Computed values

With r²SCAN+rVV10, we obtain for Al₀.₆₇Sc₀.₃₃N:B (8.33 cat%), layered hexagonal structure with the layers fixed flat (clamped to the wurtzite phase's (0001) plane at -3% biaxial strain, one quasi-random Al28Sc16B4N48 cell) a volume per cation site of 20.91 Å³, a c/a ratio of 1.548 and a mean in-plane stress (positive if tensile) of -27.3 GPa.
Calculations on an O atom (bonded to 1 Ga and 2 Zn; 2.03 Å from the defect) at an O vacancy (charge +2; the missing O was bonded to 1 In, 1 Ga and 1 Zn; nearest metals Zn at 2.1 Å, Ga at 2.4 Å, In at 2.5 Å, In at 3.0 Å and Zn at 3.0 Å) in amorphous mixed oxide of indium, gallium and zinc in the atomic proportions 4:2:3 with DFT-r2SCAN (remark: not checked against measurements; a learned potential made the glass; without the cell's charged background, about 0.2 eV higher per unit of positive charge; with the core hole its sign may differ) yield an initial-state O 1s binding-energy shift (relative to its element's mean in the defect-free film) of 0.01 eV and an initial-state O 1s binding-energy shift (relative to the same atom without the defect) of 0.14 eV.
Calculations on the aqueous cleavage of the Si-N bond of Si(NH2)2-NH in the ring Si(NH2)2NH(SiH2NH) (a cluster model of silicon nitride) by HF with H3O⁺ (3 further explicit waters, etchant at 1 mol/L, its parts already together, associative path) with LC-ωPBE-D3(BJ)/SMD//B3LYP-D4 (remark: this method missed its lab check; ωB97M-V's Si-N barriers are far below those from measured etch rates) yield a Gibbs energy barrier at 25 °C (largest rise from the reactants or any minimum reached first) of 14.7 kJ/mol and a log10 of the Eyring rate per bond in s⁻¹ (25 °C, 1 mol/L of preassociated etchant) of 10.2.
With DFT-HSE06, we obtain for a vacancy of Se beside a vacancy of Se in the same plane in free-standing monolayer GaSe (remark: such values missed their lab check) a transition level above valence band (0/-1) of 1.70 eV, a transition level below conduction band (0/-1) of 1.15 eV, a transition level relative to the vacuum level (0/-1) of -4.61 eV, a transition level above valence band (-1/-2) of 2.56 eV, a transition level below conduction band (-1/-2) of 0.29 eV and a transition level relative to the vacuum level (-1/-2) of -3.75 eV.
With r²SCAN+rVV10, we obtain for the reaction SiH2CH3* + H* → SiH2* + CH4(g) (elimination from an adsorbed fragment; the group's CH3 leaves with the other site's H) at neighbouring atoms of two dimers in one row (Si-SiH2CH3 and Si-H) on Si(001)-(2×1):H surface, apart from the reacting sites (2.36 nm² cell) (remark: not checked against measurements; the path's product lies well above the lowest) a reverse barrier (from the adsorbed products) of 0.43 eV.
With HSE06 on r²SCAN geometries, we obtain for Ga-substituted SiGe (F-43m, Si-site dopant fraction 6.25%, dopant concentration 1.5×10²¹ cm⁻³) (ordered alloy, periodic array of neutral dopants, at the undoped r2SCAN lattice, no spin-orbit coupling) (remark: not checked against measurements) a Fermi level below the valence band edge (undoped host with as many holes in jellium) of 0.450 eV.
Calculations on dissociation of adsorbed SiF₂I₂ into SiFI₂* and F* on Si-terminated CoSi₂(111) with RPBE//rev-vdW-DF2 (remark: the path may rise further; only an estimate, as no saddle converged; the reactant is unbound in this method, so this means little) yield an activation barrier from the adsorbed reactant of 1.28 eV.
With r²SCAN molecular dynamics, we obtain for a primary knock-on silicon atom in silica (α-quartz structure, bonded to 4 O, 180-atom cell at 0 K, kicked along [-0.76 1 -0.24 0.7], 9° from pointing at a bonded neighbour, on a line that passes 0.2 Å from the O atom 1.6 Å ahead) (remark: this method missed its lab check in oxides; from the kinematics of one head-on collision with a free atom) a minimum Xe ion energy to give the threshold recoil (for any lasting damage) of 48.9 eV and a minimum electron energy to give the threshold recoil (for any lasting damage) of 284 keV.
With DFT-PBEsol, we obtain for Rh-site S impurity at the 60° dislocation (b = 1/2⟨110⟩) in rhodium (Fm3̄m) (Burgers vector 1/2⟨110⟩, line along ⟨110⟩, glide plane (111), one defect per 8.0 Å of line) a distance from S to its nearest atom (in the bulk) of 2.28 Å and a Löwdin charge of S (in the bulk) of 0.00 e.
Calculations on the aqueous cleavage of the Si-O bond of SiF3-OSO2OH (a cluster model of SiO2 in sulfuric acid) by F⁻ (3 further explicit waters, etchant at 1 mol/L, associative path) with r²SCAN-D4/SMD//B3LYP-D4 (remark: this method missed its lab check) yield a Gibbs energy of the fourth transition state relative to the separated reactants (Si-O breaks, 25 °C) of -113.3 kJ/mol and a Gibbs energy of the product complex relative to the separated reactants (25 °C) of -143.5 kJ/mol.
With r²SCAN+rVV10, we obtain for wurtzite GaN with B on 4.17% of the cation sites ((0001) film at -3% biaxial strain, one quasi-random Ga46B2N48 cell) (remark: not checked against measurements) a static permittivity perpendicular to c (at fixed strain) of 8.92 and a static permittivity along c (at fixed strain) of 10.36.
Calculations on vanadium incorporated on the boron sublattice in boron nitride (F4̄3m) (in its lowest form at each charge) with DFT-HSE06 (remark: not checked against measurements) yield a transition level above the valence band top at a hydrostatic volume change of -1.5% (0/-1) of 5.555 eV, a transition level above the valence band top at a hydrostatic volume change of +1.5% (0/-1) of 5.456 eV, a transition level above the valence band top at -2% biaxial strain in the (001) plane in the most favourable orientation (0/-1) of 5.466 eV, a transition level above the valence band top at +2% biaxial strain in the (001) plane in the most favourable orientation (0/-1) of 5.165 eV and a transition level above the valence band top at -1% strain under uniaxial stress along [110] in the most favourable orientation (0/-1) of 5.444 eV.